Formula & Space group & Case & Method & Bulk modulus K [GPa] \\
\hline
Nb$_2$CSb MAX phase & P6$_3$/mmc & - & PBEsol & 190 \\
Ti$_3$N$_2$O & C2/m & same cell size and shape as Ti$_3$C$_2$O & r2SCAN & 221 \\
WRh & Pmma & - & PET-OMAD-S (machine-learned potential) & 286 \\
Cr$_4$BC & P4/mbm & - & PBEsol & 332 \\